Computed values

KBrI₆ (R-3m, rhombohedral) was studied in LDA, where its me* equals 0.21 m_0.

Within vdW-DF-cx, Sr₂PtAl (R3m, rhombohedral) is found to have a DOS near EF (about ±0.2 eV) of 0.735 states/eV per atom and a mean carrier speed at the Fermi energy of 4.450 10⁵ m/s.

Within r²SCAN, ordered In₀.₄Ga₀.₆P (Cm, monoclinic) (uniaxially strained by -1.2% along [010]) is found to have a theoretical E_gap of 1.57 eV. As measured, In0.4Ga0.6P (alloy, F-43m) has an optical gap of 1.85 eV (continuous film 3-3.5 nm thick on GaP(111), made by In ion implantation and annealing, optical absorption edge extrapolation).

SrBi₂TiO₆ (R3, rhombohedral) (P = 12 GPa) was studied in PBEsol, where its volume per atom equals 13.1 Å³/atom.

Within r²SCAN, ordered In₀.₂Ga₀.₈N (Cm, monoclinic) (P = 1.5 GPa) is found to have a volume per atom of 12.1 Å³/atom.

Within PBEsol, WBi₂ (I4/mcm, tetragonal) is found to have a volume per atom of 23.4 Å³/atom.

Sc₂MnIr₃ (P-3m1, trigonal) was studied in PBEsol, where its volume per atom equals 15.3 Å³/atom.

Within PBEsol+DMFT, RhFeP₂ (P2₁/m, monoclinic) is found to have a maximum dynamically screened moment of a d shell in the paramagnetic state of 0.104 μB, a maximum equal-time d-shell moment of 1.601 μB and a quasiparticle mass renormalization of 1.192.

ordered Ag₂Sn₀.₅Ge₀.₅S₃ (Cm, monoclinic) (P = 8 GPa) was studied in PET-OMAD-S (machine-learned potential), where its volume per atom equals 19.1 Å³/atom.

MoSi4C5 (R3m) was studied in r²SCAN, where its volume per atom equals 10.8 Å³/atom.

ordered Cd₀.₇₅Zn₀.₂₅S₀.₇₅Se₀.₂₅ (P4/mmm, tetragonal) was studied in PBEsol, where its ΔEf equals -0.47 eV atom⁻¹.

Ga₃Al₃Sb₂PAs₃ (Cm, monoclinic) (uniaxial strain ∥ [100]: +3%, transverse dimensions constant) was studied in HSE06, where its average distance from each atom to its closest neighbor equals 2.476 Å, its shortest P nearest-neighbour distance equals 2.380 Å and its maximum first-shell P–neighbour separation r_max equals 2.447 Å.